DFT results

r2SCAN meta-GGA gives Ba2SiAl [R3m] a heat of formation of -0.4 eV per atom. SCAN predicts that rock-salt strontium monoxide (+2.25% strain along [001], no Poisson relaxation) has an E_strain of 5.472 meV/atom and a uniaxial stress (+ tensile, − compressive) of 3.640 GPa. BLYP predicts that LaCo2GeP [I4mm] has a near-Fermi-level density of states (DOS, window half-width ≈ 0.2 eV) of 0.622 states/eV per atom, a near-EF spin polarization of 10.36 % and a largest local spin magnetic moment μ_spin of 0.718 μB. HSE06 hybrid DFT predicts that Rh2InSn [P4/mmm] has a second-order elastic constant C33 of 219.3 GPa, a second-order elastic constant C44 of 52.99 GPa, a polycrystalline Poisson's ratio ν (Hill average) of 0.364, a polycrystalline longitudinal sound velocity of 4.664 km/s, a transverse wave speed cT in a polycrystalline solid of 2.158 km/s and a ΘD (elastic) of 284.4 K. rMS-RPBEl gives ZrTiAs [I4/mmm] (15 GPa) a near-Fermi-level density of states (DOS, window half-width ≈ 0.2 eV) of 0.476 states/eV per atom. MACE-MPA-0 (machine-learned potential) gives Rb2TlInO4 [P2/m] a volume of 17 Å³/atom. MACE-MPA-0 (machine-learned potential) gives NiAs-type IrSn (under biaxial strain of +1.5% in the (11-20) plane, other dimensions fixed) (remark: without LO-TO splitting) a highest phonon wavenumber at q = 0 (without LO–TO splitting) of 145 cm⁻¹. rev-vdW-DF2 gives CaIr2Al3 [P4/mmm] a heat of formation of -0.6 eV per atom. r2SCAN+SOC gives Zr2VMo2 [R-3m] a near-Fermi-level density of states (DOS, window half-width ≈ 0.2 eV) of 1.101 states/eV per atom. DD-r2SCANH predicts that BeZnSeTe [Pmm2] (uniaxial strain ∥ [001]: +0.5%) has a calculated direct gap Eg,dir of 2.619 eV. HSE06 hybrid DFT gives BeAg2TiS4 [I-42m] (-1% uniaxial strain along [100]) a c-axis length of 11.79 angstrom, a crystallographic density Dx of 4.103 g/cm^3, an average nearest-neighbor distance of 2.258 angstrom, a d_min(Ti–first shell) of 2.280 angstrom, a maximum first-shell bond length around titanium of 2.280 angstrom and an average Poisson strain of 0.402 %. DFT (PBEsol) predicts that KGeSb [P63mc] (remark: doubtful: the gap is so narrow that the bands may be inverted) has an electron effective mass of 0.07 m_e. HSE06 hybrid DFT predicts that Al5AsSb4 [R3m] (sheared by +1.5% between the [0001] and [11-20] axes) has a calculated direct gap Eg,dir of 1.103 eV, an E_strain of 0.601 meV/atom and a shear stress of 0.458 GPa. r2SCAN meta-GGA gives BSi2P [I-42d] a hole effective mass (harmonic mean over directions) of 0.285 m_e, a G_VRH of 106.7 GPa, an E_VRH of 249.7 GPa, a second-order elastic constant C11 of 236.6 GPa and a second-order elastic constant C12 of 71.78 GPa. r2SCAN+D3(BJ) predicts that HfNb2O4 [I41/amd] (fixed HfV2O4 cell) has a near-Fermi-level density of states (DOS, window half-width ≈ 0.4 eV) of 0.260 states/eV per atom. DFT (PBEsol) predicts that MgCrCl6 [R-3] has a B0 of 33 GPa. DFT (PBEsol) predicts that Ag5Cu [P4/mmm] has a resistivity ρ at 300 K of 2 micro-ohm cm. MS2 gives L12-ordered CrPt3 (remark: doubtful) a mean magnitude of the group velocity on the Fermi surface of 3.104 10⁵ m/s. DFT-LDA gives BaZrF6 (barium fluorozirconate) [Fm-3m] a polycrystalline Poisson's ratio ν (Hill average) of 0.358. MEAM (force field) predicts that MoPt4 [I4/m] (-0.5% biaxial strain in the (001) plane) (remark: without LO-TO splitting) has a highest phonon wavenumber at q = 0 (without LO–TO splitting) of 193 cm⁻¹. r2SCAN meta-GGA gives MoRu7 [Cmm2] a near-Fermi-level density of states (DOS, window half-width ≈ 0.2 eV) of 0.780 states/eV per atom. DFT-LDA predicts that RuPt2RhAl2 [P-4m2] (remark: doubtful: it includes the strain energy of another functional's geometry) has a heat of formation of -0.1 eV per atom. DFT (PBEsol) gives ZrIrZnIn [F-43m] a heat of formation of -0.5 eV per atom. HSE12s+SOC gives Ba3SnS4 [Pmm2] (4 GPa) a volume of 28 Å³/atom.